When Ba2Pd4GaSn (space group Pnnm) is calculated with r2SCAN+rVV10, the mean atomic volume is 24.4 A^3/atom. When tetragonal AlLiS2 (space group P41212) is calculated with HSE06, the calculated minimum direct band gap is 4.99 eV. When hexagonal ZrO is calculated with PBE, the density is 6.84 g/cc, the energy above the convex hull of competing phases is -37 meV per atom, the atomization energy per atom is 7.31 eV per atom and the D(E_F) is 0.04 per eV per atom. When cubic Ni6Mn8Ge3 (space group Pm-3m) is calculated with r²SCAN, the max. atomic moment is 3.64 μ_B, the μ_0M is 0.00 T, the absolute value of the spin polarization at E_F is 0.0 % and the FM stabilisation energy against the most favourable competing order is -60 meV per magnetic atom. We ran PBE on AgPdCrF6 (space group R3) and found that its magnetic moment is 0.11 μB per atom. When KLaAlF7 (space group P212121) is calculated with r2SCANh, the calculated bandgap is 8.79 eV. We ran r²SCAN on Ba2Be2SnO6 (space group R-3m) and found that its electronic part of the relative permittivity at the r²SCAN level is 3.62. We ran r2SCAN+rVV10 on CrBrCl (space group Pmn21) and found that its calculated minimum direct band gap is 1.34 eV. We ran r²SCAN on MnInGaS4 (space group P3m1) and found that its magnetic moment is 0.00 μB per atom. When rhombohedral MnBiO3 (space group R3m) is calculated with r2SCAN+U+rVV10, the enthalpy of formation is -1.67 eV per atom. We ran r2SCAN+U on triclinic Cr2MnO6 (space group P-1) and found that its mean atomic volume is 9.4 A^3/atom. When orthorhombic Pb2Pd3S2 (space group Pmma) is calculated with PBE, the mean atomic volume is 21.8 A^3/atom.